Calculated properties

crystal; system; functional; remark; result
reaction Rh(EtCp)(cod)* → Rh(cyclo[CH2CH2CHCHCH2CHCHCH])(EtCp)* + H* on Rh(111) precovered with 1.3 (EtCp) per nm²; 1.57 nm² cell, cod: 1,5-cyclooctadiene; optB88-vdW//rev-vdW-DF2; "the same calculation in rev-vdW-DF2 missed its lab check on clean surfaces' barriers; any barrier to entering the layer is left out"; ETS − E(gas-phase reactant) -0.92 eV
dissociation of AlH(CH₃)₂* into AlH(CH₃)* and CH₃* on the Al-terminated Al₃Ti(110) slab precovered by N(CH₃)₂ at 3.6 per nm²; 1.4 nm² surface supercell; optB88-vdW//rev-vdW-DF2; "the same calculation in rev-vdW-DF2 missed its lab check on clean surfaces' barriers; the saddle has no imaginary mode on a rigid slab; the layer rearranges into a higher form than its reference, and a lower one may exist; any barrier to entering the layer is left out"; ETS − E(gas-phase reactant) -1.10 eV
the reaction H2O* → OH* + H* on Mo(110) precovered with 12.5 CO per nm²; 1.12 nm² cell; rev-vdW-DF2; "this method missed its lab check on clean surfaces' barriers; any barrier to entering the layer is left out"; ETS − E(gas-phase reactant) 0.17 eV
SiF₄* → SiF₃* + F* on Si-terminated Mo₃Si(110) with 14.8 F nm⁻² preadsorbed; 1.35 nm² surface supercell; rev-vdW-DF2; "this method missed its lab check on clean surfaces' barriers; the layer has a lower arrangement that the search missed; the barrier may be too high, as the path starts above the reactants' lowest state; the surface itself rearranges; counts from the reactant's rearranged layer; the top may be too high, as its layer is in a higher form than the reactant's; may include a further rebuilding of the surface"; "ETS − E(gas-phase reactant) 2.37 eV; ETS(covered) − ETS(clean), both relative to the gas phase 1.94 eV"
reaction HCl* → Cl* + H* on Al-terminated γ-TiAl(110) precovered with 11.0 Cl per nm²; 1.37 nm² surface supercell; optB88-vdW//rev-vdW-DF2; "the same calculation in rev-vdW-DF2 missed its lab check on clean surfaces' barriers; the layer has a lower arrangement that the search missed; the surface itself rearranges; counts from the reactant's rearranged layer; the top may be too high, as its layer is in a higher form than the reactant's; may include a further rebuilding of the surface; the layer is metastable"; "ETS − E(gas-phase reactant) 2.18 eV; ETS(covered) − ETS(clean), both relative to the gas phase 2.37 eV"
reaction Ru(dmpd)2* → Ru(dmpd)* + dmpd* on Ru(0001); dmpd: 2,4-dimethylpentadienyl; RPBE//rev-vdW-DF2; "the path may rise further; only an estimate, as no saddle converged"; ETS − E(gas-phase reactant) 1.32 eV
the reaction Cu(dmap)2* → Cu(CH3N(CH3)CH2C(CH3)O)(dmap)* + H* on Al-terminated θ-CuAl2(001) precovered with 2.7 CH3CH(CH2)CH3 per nm²; 1.83 nm² cell, dmap: 1-dimethylamino-2-propoxide; RPBE//rev-vdW-DF2; "the surface itself rearranges; the search may have missed a lower arrangement of the layer; any barrier to entering the layer is left out"; ETS − E(gas-phase reactant) 1.37 eV
elementary step Co(CO)₃(NO)* → Co(CO)₂(NO)* + CO* on CoSi(100) (Co/Si termination) precovered with 6.8 Cl per nm²; 1.17 nm² surface supercell; rev-vdW-DF2; "this method missed its lab check on clean surfaces' barriers; the surface itself rearranges; the layer rearranges into a higher form than its reference, and a lower one may exist"; ETS − E(gas-phase reactant) -0.13 eV
loss of one H atom from adsorbed Ir(CH₂CHCH₂)₃ to the Ir(111) surface, leaving Ir(CH₂CHCH₂)₂(CH₂CCH₂)* and H*, at an oxygen precoverage of 7.4 atoms per nm²; 1.61 nm² surface supercell; RPBE//rev-vdW-DF2; "the barrier may be far too high, as the path may not begin at the reactant's lowest pose; any barrier to entering the layer is left out"; ETS − E(gas-phase reactant) 1.27 eV
the reaction Ru(dmbd)(CO)3* → Ru(dmbd)(CO)2* + CO* on Al-terminated RuAl(100) precovered with 1.2 dmbd per nm²; 1.61 nm² cell, dmbd: 2,3-dimethylbutadiene; RPBE//rev-vdW-DF2; "the barrier may be far too high, as the path may not begin at the reactant's lowest pose; the saddle has no imaginary mode on a rigid slab; any barrier to entering the layer is left out"; ETS − E(gas-phase reactant) 1.83 eV
SiH₃N(CH₃)₂* → N(CH₃)₂* + SiH₃* on silicon-terminated tetragonal MoSi₂(112) with 8.1 preadsorbed Cl/nm²; 1.24 nm² surface supercell; RPBE//rev-vdW-DF2; "the layer has a lower arrangement that the search missed; the surface itself rearranges; the layer rearranges into a higher form than its reference, and a lower one may exist; may include a further rebuilding of the surface"; ETS − E(gas-phase reactant) 4.79 eV
reaction Si3H8* → SiH3SiH2* + SiH3* on Si-terminated CoSi2(111) precovered with 3.4 (EtCp) per nm²; 1.49 nm² surface supercell; RPBE//rev-vdW-DF2; "the layer has a lower arrangement that the search missed; only an estimate, as no saddle converged"; ETS − E(gas-phase reactant) 3.68 eV
reaction Ni(EtCp)2* → Ni(EtCp)* + (EtCp)* on Al/Ni-terminated NiAl(110) precovered with 2.4 (EtCp) per nm²; 1.64 nm² surface supercell; RPBE//rev-vdW-DF2; "the layer rearranges into a higher form than its reference, and a lower one may exist; the search may have missed a lower arrangement of the layer; DFT didn't follow the whole path; the saddle is mainly another motion than the bond's breaking"; ETS − E(gas-phase reactant) 4.63 eV
the reaction Ni(CH2CHCH2)2* → Ni(CH2CHCH2)* + CH2CHCH2* on Ni/Si-terminated NiSi(111) precovered with 5.2 I per nm²; 1.16 nm² cell; r2SCAN+rVV10//rev-vdW-DF2; "the same calculation in rev-vdW-DF2 missed its lab check on clean surfaces' barriers; the saddle has no imaginary mode on a rigid slab; the surface itself rearranges"; "ETS − E(gas-phase reactant) -0.86 eV; ETS(covered) − ETS(clean), both relative to the gas phase 2.07 eV"
splitting of adsorbed W(CH₃)₆ into adsorbed W(CH₂)(CH₃)₅ and one H adatom on the Si-terminated (112) face of tetragonal WSi₂ precovered with hydrogen at an areal density of 7.2 atoms/nm²; 1.24 nm² surface supercell; rev-vdW-DF2; "this method missed its lab check on clean surfaces' barriers; any barrier to entering the layer is left out; only an estimate, as no saddle converged"; ETS − E(gas-phase reactant) 0.06 eV
SiH₂I₂* → SiH₂I* + I* on F-precovered, Si-terminated NbSi₂(10-12) (16.3 F/nm²); 1.53 nm² surface supercell; RPBE//rev-vdW-DF2; "the layer has a lower arrangement that the search missed; the surface itself rearranges; the layer rearranges into a higher form than its reference, and a lower one may exist; may include a further rebuilding of the surface; only an estimate, as no saddle converged"; ETS − E(gas-phase reactant) 3.03 eV
reaction Ni(iPr-dad)2* → Ni(CH3CH(CH3)NCHCHNC(CH3)CH3)(iPr-dad)* + H* on Ni(111); iPr-dad: 1,4-diisopropyl-1,4-diazabutadiene; RPBE//rev-vdW-DF2; the barrier may be far too high, as the path may not begin at the reactant's lowest pose; ETS − E(gas-phase reactant) 2.05 eV
the reaction Ti(N(CH3)2)3(Cp)* → Ti(cyclo[CCHCHCHCH])(N(CH3)2)3* + H* on Si-terminated C54-TiSi2(111) precovered with 8.8 Cl per nm²; 1.82 nm² cell; RPBE//rev-vdW-DF2; "the surface itself rearranges; counts from the reactant's rearranged layer; the top may be too high, as its layer is in a higher form than the reactant's; may include a further rebuilding of the surface"; ETS − E(gas-phase reactant) 3.84 eV
dissociation of adsorbed SiH₃Cl into SiH₃* and Cl* on Si-terminated TaSi₂(10-12) bearing 3.9 N(CH₃)₂ per nm²; 1.53 nm² surface supercell; optB88-vdW//rev-vdW-DF2; "the same calculation in rev-vdW-DF2 missed its lab check on clean surfaces' barriers; the layer rearranges into a higher form than its reference, and a lower one may exist"; ETS − E(gas-phase reactant) 0.69 eV
Ni(CH₂CHCH₂)₂(ads) → Ni(CH₂CHCH₂)(ads) + CH₂CHCH₂(ads) on the Si-terminated (111) surface of NiSi₂ at a CH₂CHCH₂ precoverage of 5.2 nm⁻²; 1.15 nm² surface supercell; rev-vdW-DF2; "this method missed its lab check on clean surfaces' barriers; the layer has a lower arrangement that the search missed; the layer rearranges into a higher form than its reference, and a lower one may exist; the search may have missed a lower arrangement of the layer; any barrier to entering the layer is left out"; ETS − E(gas-phase reactant) 0.19 eV
reaction CO2* → CO* + O* on Ru/Si-terminated CsCl-type RuSi(110) precovered with 6.2 CO per nm²; 0.97 nm² surface supercell; rev-vdW-DF2; "this method missed its lab check on clean surfaces' barriers; any barrier to entering the layer is left out"; ETS − E(gas-phase reactant) 0.06 eV